| Formula | Symmetry | Case | Method | Remark | Result |
|---|---|---|---|---|---|
| wurtzite InN | P63mc | Si on N's site | r2SCAN | - | μ_Si in the PAW sphere at defect charge state q = +4 0.05 μB |
| zinc-blende ZnS | F-43m | interstitial Si | r2SCAN | the spin is unsure; a lower state may be missing; this charge state isn't settled | μ_Si in the PAW sphere at defect charge state q = -1 0.18 μB |